First-principles data

| formula | space group | case | method | remark | result | measured |
|---|---|---|---|---|---|---|
| (112) SnRu2Y2 surface | Immm, #71 | - | r2SCAN meta-GGA | on (112), C next to Ru, H to Ru and Y | dissociative chemisorption energy of CH4 with fragments on neighbouring sites at the r²SCAN level -0.22 eV | - |
| Li5V12O30 | C2/m | - | r2SCAN meta-GGA | - | elastic shear modulus 40 GPa; Young's modulus 106 GPa | - |
| BiHg2K12Te5 | R-3m, #166 | Va_Te⁰ defect, Te-rich | r2SCAN+rVV10 | - | formation enthalpy 3.86 eV | - |
| LaPt | P1 | - | a learned potential, on a structure that the potential relaxed and DFT didn't | - | V_MLIP (MLIP-relaxed geometry, not DFT-relaxed) 25.03 Å^3/atom; formation energy from a machine-learning potential on its own relaxed structure without DFT relaxation -1.063 eV/atom; MLIP energy above competing phases (MLIP-relaxed structure, no DFT relaxation) 61 meV atom⁻¹ | LaPt (Cmcm): formation enthalpy -199 kJ/mol, or -1.03 eV/atom (298 K, high temperature calorimetry) |